## Ta4CoP (P4/mcc, No. 124), (110) slab, Ta termination above Ta
DFT (r2SCAN) results
E_vac − EF: 4.21 eV

## SrPdPt (Imma, No. 74), (001) slab, a half-occupied layer of Sr termination above 2 Pd
DFT (r2SCAN) results
E_vac − EF: 3.09 eV

## BaPd5 (P6/mmm, No. 191), (0001) slab, BaPd2 termination above 3 Pd
DFT (r2SCAN) results
E_vac − EF: 3.29 eV

## Ti7TaN8 (Fm-3m), (110) surface, ending in Ti3TaN4 over Ti4N4
DFT (r2SCAN) results
E_vac − EF: 3.27 eV

## Nd3Pt7Sb4 (C2/m), (100) surface, ending in NdPtSb over Sb
DFT (r2SCAN) results
E_vac − EF: 3.88 eV

## PrCuIn (P-62m, No. 189), (11-21) slab, a half-occupied layer of CuIn termination above 2 Cu
DFT (r2SCAN) results
E_vac − EF: 3.54 eV

## MnAl (Pmma), (001) surface, ending in Al over 2 Mn
DFT (r2SCAN) results
E_vac − EF: 4.66 eV

## NbFeAs (Pnma, No. 62), (001) slab, Fe termination above As
DFT (r2SCAN) results
E_vac − EF: 4.11 eV

## Co3CdN (Pm-3m), (110) surface, ending in CoCdN over 2 Co
DFT (r2SCAN) results
E_vac − EF: 3.84 eV

## Tm3Ni6Al2 (Im-3m, No. 229), (110) slab, Tm2Ni2Al2 termination above 2 Tm
DFT (r2SCAN) results
E_vac − EF: 3.85 eV

## ZrIn (P4/mmm, No. 123), (001) slab, Zr termination above In
DFT (r2SCAN) results
E_vac − EF: 4.26 eV

## AgZnAl2 (R-3m, No. 166), (0001) slab, Al termination above Zn
DFT (r2SCAN) results
E_vac − EF: 4.13 eV

## ErCoC2 (Amm2, No. 38), (111) slab, C termination above C and Er
DFT (r2SCAN) results
E_vac − EF: 3.91 eV

## Cr3N2 (R-3c), (0001) surface, ending in N over 3 Cr
DFT (r2SCAN) results
E_vac − EF: 5.04 eV

## Ca2ScHfBi4 (P2/m, No. 10), (100) slab, a half-occupied layer of CaSc termination above Bi
r2SCAN+rVV10 results
E_vac − EF: 2.80 eV

## thiospinel CuCo2S4, (111) slab, a half-occupied layer of Co termination above Cu
DFT (r2SCAN) results
E_vac − EF: 4.95 eV